Simulation summary

We ran harmonic transition-state theory on r2SCAN+rVV10//rev-vdW-DF2 on the reaction HF* → F* + H* on Ru(0001) precovered with 3.9 CO per nm² (1.02 nm² cell) (remark: the same calculation in rev-vdW-DF2 missed its lab check on clean surfaces' barriers) and found that its log10 of the forward rate coefficient in s⁻¹ at 200 °C is 8.8, its log10 of the forward rate coefficient in s⁻¹ at 300 °C is 9.5, its log10 of the forward rate coefficient in s⁻¹ at 400 °C is 10.1 and its log10(k_rev/s⁻¹) at 300 °C, per site at unit coverages is 2.5.
We ran r2SCAN on a Ga atom (bonded to 4 O; 3.86 Å from the defect) at an O vacancy (charge 0; the missing O was bonded to 3 Ga; nearest metals Ga at 1.1 Å, Ga at 1.7 Å, Ga at 2.6 Å, Ga at 3.1 Å and Ga at 3.5 Å) in non-crystalline Ga₂O₃ (remark: not checked against measurements; a learned potential made the glass; with the core hole its sign may differ) and found that its Ga 1s binding energy shift in the initial-state approximation, relative to the Ga mean in the pristine film is 0.12 eV and its change in the atom's initial-state Ga 1s binding energy on introducing the defect is 0.02 eV.